Simulation summary

tantalum vanadium carbide Ta2VC3 (Immm, orthorhombic), (001) biaxial strain, ε = -2.4%; MACE-MPA-0 (machine-learned potential); E(ε) − E(0) 24.64 meV atom⁻¹; average in-plane stress (σxx + σyy)/2 (tensile > 0) -16.05 GPa
NaBaHfBiO6 (F-43m, cubic), -0.75% strain applied along the [110] axis; r2SCAN; E(ε) − E(0) 0.530 meV atom⁻¹; axial stress under uniaxial loading (tensile positive) -1.635 GPa
ordered Ga2P0.5Sb0.5Bi (I-42m, tetragonal), +1.5% strain applied along the [001] axis; PET-MAD-S 1.6 (machine-learned potential); E(ε) − E(0) 1.109 meV atom⁻¹; axial stress under uniaxial loading (tensile positive) 0.816 GPa
4H-silicon carbide, -2% strain applied along the [11-20] axis; LAK; E(ε) − E(0) 6.935 meV atom⁻¹; axial stress under uniaxial loading (tensile positive) -10.71 GPa
BSb, sheet, +3.6% biaxial strain in its plane; r2SCAN; E(ε) − E(0) 57.33 meV atom⁻¹; mean normal membrane stress (tension positive) 3.987 N/m
AuTe2I (Pmma, orthorhombic), (001) biaxial strain, ε = -2%; SevenNet-l3i5 (machine-learned potential); E(ε) − E(0) 2.180 meV atom⁻¹; average in-plane stress (σxx + σyy)/2 (tensile > 0) -0.525 GPa
cobalt nickel silicide Co3Ni5Si8 (Pm, monoclinic), -1% strain applied along the [001] axis; GFN1-xTB (tight binding); E(ε) − E(0) 0.477 meV atom⁻¹; axial stress under uniaxial loading (tensile positive) -1.081 GPa
strontium lead tin oxide SrPbSn2O6 (I-42m, tetragonal), -2% strain applied along the [001] axis; MACE-MPA-0 (machine-learned potential); E(ε) − E(0) 3.528 meV atom⁻¹; axial stress under uniaxial loading (tensile positive) -4.174 GPa
MgZn5O6 (P-3m1), -1% uniaxial strain along [11-20]; rigid-ion Morse (force field); E(ε) − E(0) 0.831 meV atom⁻¹; axial stress under uniaxial loading (tensile positive) -2.938 GPa
RbF (Fm-3m), -1% uniaxial strain along [110]; PET-MAD-S 1.6 (machine-learned potential); E(ε) − E(0) 0.256 meV atom⁻¹; axial stress under uniaxial loading (tensile positive) -0.319 GPa
InSe, sheet, +2% biaxial strain in its plane; PET-OMat-S (machine-learned potential); E(ε) − E(0) 4.355 meV atom⁻¹; mean normal membrane stress (tension positive) 0.582 N/m
t-hafnium oxide, (001) biaxial strain, ε = -1%; MACE-MPA-0 (machine-learned potential); E(ε) − E(0) 4.155 meV atom⁻¹; average in-plane stress (σxx + σyy)/2 (tensile > 0) -6.012 GPa